[CHGNet 0.3.0+D3(BJ) (machine-learned potential)] ordered Hf₀.₅Zr₀.₅Se₂, nanosheet, uniaxial strain εxx = -3%, x ∥ shortest lattice vector: strain energy = 2.746 meV/atom, in-plane uniaxial stress (+ tensile, − compressive) = -0.757 N/m
[SevenNet-l3i5 (machine-learned potential)] Fe1 Ni1 O2 (C2/m), uniaxially strained by +1% along [010] (remark: doubtful: it relaxed to a cell whose proportions differ from the given one's by over 8%): strain energy = 0.507 meV/atom, applied uniaxial stress (σ > 0 for tension) = 1.513 GPa
[PET-OMAD-S (machine-learned potential)] Hf1 O7 Sr3 Ti1 (I4mm), +1% equibiaxial strain in (110): strain energy = 2.274 meV/atom, direction-averaged in-plane stress σip (positive for tension) = 2.618 GPa
[PET-OMat-S (machine-learned potential)] NiFe (P4/mmm), +2.25% shear strain between [001] and [110]: strain energy = 1.437 meV/atom, τ_shear = 1.802 GPa
[MACE-MPA-0 (machine-learned potential)] Al1 B2 N3 (Cmc2₁), +1.6% equibiaxial strain in (010): strain energy = 6.523 meV/atom, direction-averaged in-plane stress σip (positive for tension) = 8.693 GPa
[PBE+D3(BJ)] ordered Mg₀.₂₅Zn₀.₇₅O (P4̄m2), uniaxially strained by +4.5% along [110] (remark: doubtful: it includes the strain energy of another functional's geometry): strain energy = 3.134 meV/atom
[GFN1-xTB (tight binding)] ordered Ga₁.₅Al₀.₅O₃ (Cm), uniaxially strained by -0.8% along [010]: strain energy = 0.393 meV/atom, applied uniaxial stress (σ > 0 for tension) = -1.439 GPa
[PET-MAD-S 1.6 (machine-learned potential)] Li5 O5 Ta1 (C2/m), uniaxially strained by -0.75% along [100]: strain energy = 0.270 meV/atom, applied uniaxial stress (σ > 0 for tension) = -1.193 GPa
[LDA] antiferrodistortive SrTiO₃, uniaxially strained by +1% along [001]: strain energy = 1.052 meV/atom, applied uniaxial stress (σ > 0 for tension) = 2.875 GPa
[SevenNet-0 (machine-learned potential)] Ba1 Hf1 O6 Sr1 Zr1 (P4/nmm), [001], [110] shear strain component = +4.5%: strain energy = 0.209 meV/atom, τ_shear = 3.505 GPa
[PET-MAD-S 1.6 (machine-learned potential)] ordered Si₀.₅Ge₀.₁₂₅Sn₀.₃₇₅ (Cm), uniaxially strained by -1% along [100]: strain energy = 0.698 meV/atom, applied uniaxial stress (σ > 0 for tension) = -0.904 GPa
[RPBE] ordered PbS₀.₅Se₀.₅ (R3̄m), [11̄00], [0001] shear strain component = +3%: strain energy = 3.332 meV/atom, τ_shear = 1.210 GPa
[rigid-ion Morse (force field)] theta-Al₂O₃, uniaxially strained by +2% along [001]: strain energy = 1.978 meV/atom, applied uniaxial stress (σ > 0 for tension) = 3.355 GPa
[PET-OMAD-S+D3(BJ) (machine-learned potential)] 2H-WSe₂, -1.2% equibiaxial strain in (0001): strain energy = 4.496 meV/atom, direction-averaged in-plane stress σip (positive for tension) = -3.237 GPa
[EAM (force field)] β-NiAl, +1.6% equibiaxial strain in (110): strain energy = 5.442 meV/atom, direction-averaged in-plane stress σip (positive for tension) = 4.632 GPa
[LDA] Cd1 Ge4 O10 Zn1 (Amm2), -1.6% equibiaxial strain in (001) (remark: doubtful: it relaxed to a cell whose proportions differ from the given one's by over 8%): strain energy = 3.988 meV/atom, direction-averaged in-plane stress σip (positive for tension) = -3.671 GPa